First-principles data

CeCoC2(010) surface in Cc, no. 9, 10.4 Å thick layer by HSE06 hybrid DFT (remark: doubtful: it includes the strain energy of another functional's geometry) → surface energy σ 1.44 J m-2
D019 WIr3 in P63/mmc, (10-10) surface, 14.3 Å film by HSE06 hybrid DFT (remark: doubtful: it includes the strain energy of another functional's geometry) → surface energy σ 3.38 J m-2
Ti2ZnAl3(100) surface in Cmmm, no. 65, 5.8 Å thick layer by HSE06 hybrid DFT (remark: doubtful: it includes the strain energy of another functional's geometry) → surface energy σ 1.99 J m-2
Hf2Pd3In in P-3m1, (10-10) surface, 4.0 Å film by r2SCAN meta-GGA → surface energy σ 1.59 J m-2
TiCuSb in I4/mmm, (001) surface, 13.4 Å film by PET-MAD-S 1.6 (machine-learned potential) → surface energy σ 0.94 J m-2
BeZnSn2As4(100) surface in I-4, no. 82, 8.6 Å thick layer by PET-MAD-S 1.6 (machine-learned potential) → surface energy σ 0.91 J m-2
Zr2GaC(11-20) surface in R-3m, no. 166, 8.2 Å thick layer by GGA-PBEsol → surface energy σ 2.34 J m-2
FeCo2Pt(100) surface in I-4m2, no. 119, 5.4 Å thick layer by EAM (force field) → surface energy σ 2.40 J m-2
Hf2Te3 in R-3, (11-20) surface, 10.3 Å film by HSE06 hybrid DFT (remark: doubtful: it includes the strain energy of another functional's geometry) → surface energy σ 0.55 J m-2
TiPtPdAu(100) surface in I-4m2, no. 119, 3.9 Å thick layer by HSE06 hybrid DFT (remark: doubtful: it includes the strain energy of another functional's geometry) → surface energy σ 1.72 J m-2
CrPd3Au(001) surface in C2/c, no. 15, 6.8 Å thick layer by GGA-PBEsol (remark: not the ground state) → surface energy σ 1.56 J m-2
TiIrZn2(010) surface in P21/m, no. 11, 8.5 Å thick layer by PET-MAD-S 1.6 (machine-learned potential) → surface energy σ 1.79 J m-2
ordered InTe0.5S0.5(110) surface in Pmn21, no. 31, 15.6 Å thick layer by AM05 (remark: doubtful: it includes the strain energy of another functional's geometry) → surface energy σ 0.19 J m-2
MgHf2Ni4Al(10-10) surface in P-3m1, no. 164, 10.7 Å thick layer by HSEsol (remark: doubtful: it includes the strain energy of another functional's geometry) → surface energy σ 2.50 J m-2
InNbO4 (indium niobate) in P2/c, no. 13, (010) slab, 17.4 Å thick layer by HSE06 hybrid DFT → surface energy σ 0.74 J m-2
W2Co3Ni3(10-10) surface in R32, no. 155, 5.8 Å thick layer by r2SCAN meta-GGA → surface energy σ 2.56 J m-2